- Rb2RhCo2S4 (space group Fmmm, #69), (110) facet, thickness t = 9.8 Å: r²SCAN+rVV10 maximum local spin moment 1.801 μ_B